Calculations on the silver tin selenide AgSn2Se3 (Immm, #71) with DFT-PBEsol (remark: without LO-TO splitting) yield a highest zone-center phonon frequency of 141 cm⁻¹.
With hybrid DFT (HSE06), we obtain for Ba4Te2PS7 (P1) (far pair) a theoretical widest gap near the Fermi level of 1.274 eV and a theoretical gap between filled and empty levels of 1.274 eV.
Calculations on a neutral Sc vacancy in Sc2HfB6 (P6/mmm) (27-atom cell) with AM05 yield a density of states within about 0.4 eV of the Fermi level of 0.242 states/eV per atom.
With DFT-PBEsol, we obtain for the (010) facet of LaCO (C2/m, #12) (5.9-Å-thick slab) an ionization potential of 4.27 eV.
With DFT (r2SCAN), we obtain for a nanosheet of molybdenum telluride MoTe2 a theoretical widest gap near the Fermi level of 1.121 eV and a theoretical gap between filled and empty levels of 1.121 eV.
Calculations on a nanosheet of ordered InSe0.5S0.5 (Pmn2_1, #31) (3-layer stack) with HSE06+D3 yield an electron affinity of 4.37 eV.
With HISS, we obtain for the (11-20) facet of CdInAsS (R3m, #160) (12.7-Å-thick slab) a theoretical smallest direct gap of 1.965 eV.
Calculations on the iridium tin telluride IrSnTe4 (C2/m, #12) with DFT-PBEsol yield a density of states within about 0.2 eV of the Fermi level of 0.403 states/eV per atom.
With BEEF-vdW, we obtain for the rhodium tantalum oxide RhTaO4 (P2/c, #13) a theoretical smallest direct gap of 0.866 eV.
Calculations on an In-on-Mg substitution (InMg) in intermetallic MgMoRh2 (P4/mmm, #123) (site fraction 1/8) with hybrid DFT (HSE06) yield a substitution energy of -0.31 eV.
With r2SCAN+D3(BJ)-ATM, we obtain for the palladium copper gallium arsenide Pd4CuGaAs (P4/mmm, #123) a density of states within about 0.4 eV of the Fermi level of 0.403 states/eV per atom.
With r2SCAN+D3(BJ)+SOC, we obtain for a neutral vanadium monovacancy (v(V)) in intermetallic V2Pd (Fd-3m, #227) (24 atoms per supercell) (remark: doubtful: the average over energy may be far from the value at the Fermi level itself, and can even change the other way) a density of states within about 0.4 eV of the Fermi level of 0.930 states/eV per atom.
With MACE-MPA-0 (machine-learned potential), we obtain for VAu (P21/m) (remark: doubtful) a formation energy of -0.01 eV per atom.
With MS1, we obtain for ordered Sn0.5Ge0.5Se0.625Te0.375 (Pm, #6) a theoretical band gap of 0.60 eV.
Calculations on a neutral Hf monovacancy (VHf) in intermetallic Hf2Fe2Zn (P4/mbm, #127) (30 atoms per supercell) with N12 yield a density of states within about 0.4 eV of the Fermi level of 1.080 states/eV per atom, a spin polarisation near the Fermi level of -17.12 % and a largest spin moment on one atom of 2.661 μB.
Calculations on the (10-10) facet of intermetallic YScPd2Ga2 (P-3m1, #164) (11.4-Å-thick slab) with WC (remark: doubtful: it includes the strain energy of another functional's geometry) yield a surface energy of 1.87 J/m².
Calculations on intermetallic Ti2TaW2Mo4 (C2/m, #12) with r2SCAN+SOC yield a volume of 16.0 Å³ per atom.
With DFT (r2SCAN), we obtain for a S-on-Te substitution (STe) (site 1 of 2) in La8GeP3Te4 (R-3m, #166) (site fraction 1/8) a substitution energy of -0.80 eV.
With DFT (r2SCAN), we obtain for a nanosheet of GeSbTe3 (R3m, #160) (3-layer stack) (remark: doubtful) a work function of 4.94 eV.
With DFT (r2SCAN), we obtain for Cd4SnSe2Te3 (C2, #5) a volume of 26.8 Å³ per atom.
Calculations on FeGe11N12O6 (P1, #1) with DFT-PBEsol yield a largest spin moment on one atom of 2.769 μB.
With DFT (r2SCAN), we obtain for the (001) surface of Ni8Ga2Sb (C2/m) (5.5 Å film) a mean distance to the nearest neighbour of 2.416 Å, a distance between the film's outermost nuclei of 4.651 Å and a shortest distance between two atoms of 2.386 Å.
Calculations on a (10-10) film of Ta2NbP3 (about 10 Å thick ({11-20} on the underlying hexagonal axes), with W for the outermost Ta) with hybrid DFT (HSE06) yield a theoretical band gap of 0.00 eV.
With MACE-MPA-0 (machine-learned potential), we obtain for the yttrium scandium gallium selenide Y3Sc2GaSe6 (Cm, #8) a shear modulus (Hill average) of 34.50 GPa, a Young's modulus (Hill average) of 88.09 GPa, a highest zone-centre vibration of the computed cell of 190.5 cm⁻¹, an energy of mixing from YScSe2 and YGaSe2 in the R3m structure of 5.225 meV/atom, a Poisson's ratio (Hill average) of 0.277 and a longitudinal speed of sound in a polycrystal of 4.585 km/s.
With hybrid DFT (HSE06), we obtain for a neutral Zn monovacancy (VZn) (next to 4 Te) in ordered Cd0.25Zn0.75Se0.5Te0.5 (Pmm2, #25) (32 atoms per supercell) a theoretical widest gap near the Fermi level of 1.572 eV and a theoretical gap between filled and empty levels of 0.000 eV.
Calculations on a Fe-on-Mn substitution (FeMn) in intermetallic MnAgAl2 (P4/mmm, #123) (site fraction 1/8) with DFT-PBEsol (remark: doubtful: it relaxed to a cell whose proportions differ from the given one's by over 8%) yield a density of states within about 0.4 eV of the Fermi level of 0.522 states/eV per atom, a spin polarisation near the Fermi level of -42.00 %, a net spin moment of the cell of 10.61 μB and a largest spin moment on one atom of 1.980 μB.
With HSE12s, we obtain for Nb6MoRu (I4/mmm) a density of states within about 0.4 eV of the Fermi level of 0.593 states/eV per atom.
Calculations on the (10-10) facet of barium magnesium iron hydride BaMg2FeH8 (P-3m1, #164) (11.7-Å-thick slab) with hybrid DFT (HSE06) yield an ionization potential of 5.17 eV.
With DFT (r2SCAN), we obtain for the (010) surface of Ru3Co2Ni2 (Cm) (6.4 Å film) a theoretical band gap of 0.00 eV.
With DFT-PBEsol, we obtain for a neutral Pb monovacancy (VPb) in a sheet of barium lead iodide BaPbI (24-atom supercell, referenced to the pure elements) (remark: doubtful) a formation energy of 1.19 eV.
With DFT (LDA), we obtain for the (100) surface of Au4GaSnSb2 (I4/mmm) (11.2 Å film) a density of states within about 0.2 eV of the Fermi level of 0.451 states/eV per atom.
Calculations on a sheet of PtSSe (R-3m) (1 layer) with optB88-vdW (remark: doubtful) yield an ionization potential of 5.64 eV.